Simulation summary

clean Ru(0001), inhibitor layer of butanoic acid (bound by nPrCOOH → C4H7O2* + ½ H2), 1.57 nm² cell | RPBE//r²SCAN+rVV10 (remark: r2SCAN+rVV10 missed its lab check on layers' densities and losses) | reaction energy per added molecule (from 0 to 0.6 per nm²) -0.41 eV | reaction energy per added molecule (from 0.6 to 1.3 per nm²) -0.27 eV | reaction energy per added molecule (from 1.3 to 1.9 per nm²) -0.35 eV | reaction energy per added molecule (from 1.9 to 2.5 per nm²) -0.32 eV | reaction energy per added molecule (from 2.5 to 3.8 per nm²) 0.17 eV | reaction energy per added molecule (from 3.8 to 4.4 per nm²) -0.98 eV
bare Cu(111), inhibitor layer of benzoic acid (bound by PhCOOH → C7H5O2* + ½ H2), 1.48 nm² cell | r²SCAN+rVV10 (remark: this method missed its lab check on layers' densities and losses) | reaction energy per added molecule (from 0 to 0.7 per nm²) -0.91 eV | reaction energy per added molecule (from 0.7 to 1.3 per nm²) -1.12 eV | reaction energy per added molecule (from 1.3 to 2 per nm²) -1.14 eV | reaction energy per added molecule (from 2 to 2.7 per nm²) -1.20 eV | reaction energy per added molecule (from 2.7 to 3.4 per nm²) -1.29 eV | reaction energy per added molecule (from 3.4 to 4 per nm²) -1.42 eV
hydroxylated α-Al2O3(0001), with 15.3 bridging OH per nm², ordered monolayer of the aminosilane C8H21NSi (O-H* + R-SiMe2(NMe2) → O-SiMe2R* + HNMe2, R = butyl) | BEEF-vdW on rev-vdW-DF2 geometries (remark: not checked against measurements; a small difference, which magnifies errors) | reaction energy per added molecule (on going from 2.04 to 2.56 per nm², negative if favourable) -0.3 eV | reaction energy per added molecule (on going from 2.56 to 3.41 per nm², negative if favourable) 4.3 eV
clean W(110), inhibitor layer of iodoethane (bound by EtI → C2H4* + I* + ½ H2), 1.48 nm² cell | optB88-vdW//r²SCAN+rVV10 (remark: r2SCAN+rVV10 missed its lab check on layers' densities and losses; the first product reacted further) | reaction energy per added molecule (from 0 to 0.7 per nm²) -2.90 eV | reaction energy per added molecule (from 0.7 to 1.3 per nm²) -2.93 eV | reaction energy per added molecule (from 1.3 to 2 per nm²) -2.88 eV | reaction energy per added molecule (from 2 to 2.7 per nm²) -2.03 eV | reaction energy per added molecule (from 2.7 to 3.4 per nm²) -0.22 eV
hydroxylated m-ZrO2(-111), bridging OH coverage 4.5 nm⁻², inhibitor layer of aniline (bound by aniline + OH* → C6H6N* + H2O), 1.33 nm² cell | ωB97M-V//r²SCAN+rVV10 (remark: r2SCAN+rVV10 missed its lab check on layers' densities and losses) | reaction energy per added molecule (from 0 to 0.8 per nm²) -0.02 eV | reaction energy per added molecule (from 0.8 to 1.5 per nm²) -0.09 eV | reaction energy per added molecule (from 1.5 to 2.3 per nm²) -0.10 eV | reaction energy per added molecule (from 2.3 to 3 per nm²) 0.42 eV
α-cristobalite SiO2(101) with 4.9 Q³ silanols per nm², ordered monolayer of the silanetriol C12H25F3O3Si (O-H* + R-Si(OH)3 → O-Si(OH)2R* + H2O, R = 12,12,12-trifluorododecyl) | r²SCAN+rVV10 on rev-vdW-DF2 geometries (remark: not checked against measurements; the silanes aren't cross-linked; a small difference, which magnifies errors) | reaction energy per added molecule (on going from 2.45 to 4.90 per nm², negative if favourable) -1.7 eV
pristine m-WO3(001), ordered monolayer of the amine C8H19N (R-NH2 → RNH2*, R = octyl) | r²SCAN+rVV10 on rev-vdW-DF2 geometries (remark: not checked against measurements; a small difference, which magnifies errors) | reaction energy per added molecule (on going from 1.84 to 3.69 per nm², negative if favourable) -2.2 eV
pristine m-HfO2(001), ordered monolayer of the thiol C2H6S (R-SH → RS* + H*, R = ethyl, H* on a surface anion) | rev-vdW-DF2 (remark: not checked against measurements; a small difference, which magnifies errors) | reaction energy per added molecule (on going from 2.53 to 3.79 per nm², negative if favourable) -1.1 eV
clean Mo(110), inhibitor layer of butanethiol (bound by BuSH → C4H9S* + ½ H2), 1.54 nm² cell | optB88-vdW//r²SCAN+rVV10 (remark: r2SCAN+rVV10 missed its lab check on layers' densities and losses) | reaction energy per added molecule (from 0 to 0.7 per nm²) -2.80 eV | reaction energy per added molecule (from 0.7 to 1.3 per nm²) -2.79 eV | reaction energy per added molecule (from 1.3 to 2 per nm²) -2.81 eV | reaction energy per added molecule (from 2 to 2.6 per nm²) -2.89 eV | reaction energy per added molecule (from 2.6 to 3.3 per nm²) -2.57 eV | reaction energy per added molecule (from 3.3 to 3.9 per nm²) -2.62 eV
clean Co(0001), inhibitor layer of ethanol (bound by EtOH → C2H5O* + ½ H2), 1.47 nm² cell | RPBE//r²SCAN+rVV10 (remark: r2SCAN+rVV10 missed its lab check on layers' densities and losses) | reaction energy per added molecule (from 0 to 0.7 per nm²) -0.02 eV | reaction energy per added molecule (from 0.7 to 1.4 per nm²) 0.02 eV | reaction energy per added molecule (from 1.4 to 2 per nm²) 0.11 eV | reaction energy per added molecule (from 2 to 2.7 per nm²) 0.09 eV | reaction energy per added molecule (from 2.7 to 3.4 per nm²) 0.44 eV | reaction energy per added molecule (from 3.4 to 4.1 per nm²) 0.19 eV
uncoated Cu2O(111) substrate, ordered monolayer of the thiol C11H25NS (R-SH → RS* + H*, R = 11-aminoundecyl, H* on a surface anion) | r²SCAN+rVV10 on rev-vdW-DF2 geometries (remark: not checked against measurements; a non-stoichiometric surface may be more stable; a small difference, which magnifies errors; at one density or more, the molecules pull a cation off the surface, and may etch it; at one density or more, includes a rearrangement of the surface) | reaction energy per added molecule (on going from 3.23 to 4.84 per nm², negative if favourable) -2.8 eV
bare anatase TiO2(101) slab, ordered monolayer of the thiol C11H24OS (R-SH → RS* + H*, R = 11-hydroxyundecyl, H* on a surface anion) | r²SCAN+rVV10 on rev-vdW-DF2 geometries (remark: not checked against measurements; a small difference, which magnifies errors; at one density or more, protons moved, so the layer isn't quite the equation's product) | reaction energy per added molecule (on going from 2.58 to 3.45 per nm², negative if favourable) -1.5 eV | reaction energy per added molecule (on going from 3.45 to 5.17 per nm², negative if favourable) -2.1 eV
uncoated TiN(100) substrate, ordered monolayer of the carboxylic acid C7H6O2 (R-COOH → RCOO* + ½ H2, R = phenyl) | r²SCAN+rVV10 on rev-vdW-DF2 geometries (remark: not checked against measurements; a small difference, which magnifies errors) | reaction energy per added molecule (on going from 3.20 to 3.74 per nm², negative if favourable) -3.1 eV | reaction energy per added molecule (on going from 3.74 to 4.48 per nm², negative if favourable) -3.1 eV
clean Ir(111), inhibitor layer of aniline (bound by aniline → aniline*), 1.59 nm² cell | rev-vdW-DF2//r²SCAN+rVV10 (remark: r2SCAN+rVV10 missed its lab check on layers' densities and losses; one more molecule would fit) | reaction energy per added molecule (from 0.6 to 1.3 per nm²) -1.97 eV | reaction energy per added molecule (from 1.3 to 1.9 per nm²) -1.21 eV